Calculated properties

1. tetragonal Ag3 Sc2 [I4/mmm], P = 5 GPa: r²SCAN lowest ω_opt(Γ) (< 0 if imaginary) 98.08 1/cm
2. monoclinic Ag2 Au1 F6 Na3 [C2/m]: r²SCAN lowest ω_opt(Γ) (< 0 if imaginary) 43.11 1/cm, ε_∞ (isotropic average) 3.215, mean long-wavelength refractive index 1.793
3. tetragonal Cu1 Pt2 Si1 [P4/mmm]: PBEsol lowest ω_opt(Γ) (< 0 if imaginary) 53.17 1/cm, basal-plane ρ_e-ph at room temperature 17.93 uOhm cm, e-ph resistivity at room temperature (I ∥ c) 14.09 uOhm cm, electron-phonon coupling parameter 0.567, electronic mean free path at room temperature 7.740 nm
4. L12 HfPt3 [Pm-3m], (001) in-plane biaxial strain of -0.75%: PBEsol lowest ω_opt(Γ) (< 0 if imaginary) 116.5 1/cm
5. tetragonal Ge13 Si1 [I-4m2]: PET-OMat-S (machine-learned potential) lowest ω_opt(Γ) (< 0 if imaginary) 49.06 1/cm, average lattice thermal conductivity at room temperature 30.89 W/m-K, lattice thermal conductivity perpendicular to the c axis at room temperature 35.91 W/m-K, lattice thermal conductivity (κ_xx + κ_yy + κ_zz)/3 at room temperature with one isotope per element 33.99 W/m-K
6. tetragonal Nb1 Pt1 Si2 [P4/nmm], cell parameters taken from NbNiSi2: HSE06 lowest ω_opt(Γ) (< 0 if imaginary) 62.25 1/cm
7. cubic Al4 Sr1 Y1 [F-43m], (110) in-plane biaxial strain of +0.5%: r²SCAN lowest ω_opt(Γ) (< 0 if imaginary) 139.9 1/cm
8. orthorhombic Be1 Hg1 Mg1 S3 [Imm2], (001) in-plane biaxial strain of -4.5%: HSE06 lowest ω_opt(Γ) (< 0 if imaginary) 32.17 1/cm
9. monoclinic C1 Ca2 Ge2 Mn2 [C2/m]: PET-OMat-S (machine-learned potential) lowest ω_opt(Γ) (< 0 if imaginary) 116.5 1/cm
10. L12 Pt3In [Pm-3m], +1.6% biaxial strain in the (111) plane: PET-OMAD-S (machine-learned potential) lowest ω_opt(Γ) (< 0 if imaginary) 99.20 1/cm
11. tetragonal ordered Mg0.25Hg0.75S [I-42m]: PET-OMat-S+D3(BJ) (machine-learned potential) lowest ω_opt(Γ) (< 0 if imaginary) 31.88 1/cm, average lattice thermal conductivity at room temperature 0.824 W/m-K, lattice thermal conductivity perpendicular to the c axis at room temperature 0.854 W/m-K, κ_L along the c axis at room temperature 0.766 W/m-K, lattice thermal conductivity (κ_xx + κ_yy + κ_zz)/3 at room temperature with one isotope per element 0.829 W/m-K
12. hexagonal Ag1 Ca1 Sb1 [P6_3mc]: PBEsol lowest ω_opt(Γ) (< 0 if imaginary) 72.08 1/cm